CrMoO4F(100) slab in P4/nmm, No. 129, terminated by O over CrMoO2F | r²SCAN+U | surface energy 0.77 J/m²
LaScC(013) slab in Pmmn, No. 59, terminated by La over Sc and C | r²SCAN+rVV10 | surface energy 0.96 J/m²
c-boron arsenide, substitutional beryllium impurity at the boron site next to the hydrogen interstitial (Be_B–H_i) | r2SCAN meta-GGA | transition level above valence band (0/-2) 1.21 eV
KSm(SO4)2·H2O(110) slab in P21/c, No. 14, terminated by O over KO and KH, from the bulk band edges | HSE06 hybrid DFT (remark: 4f levels left out) | electron affinity 0.74 eV